Task: estimate the HSE06 result for a beryllium atom occupying a gallium lattice site complexed with a manganese atom occupying a gallium lattice site (Be_{Ga}–Mn_{Ga}) in GaN (charge -1, spin 2, about Cs symmetry, nucleus: Ga with 4 N at 1.93 to 1.95 Å, 3.19 Å from the atom with the most spin, mean of 2 alike) (remark: the isotropic part lacks core polarization).
Answer: isotropic ⁶⁹Ga hyperfine coupling a 10.5 MHz and axial ⁶⁹Ga hyperfine coupling b (A∥ = a + 2b) 0.75 MHz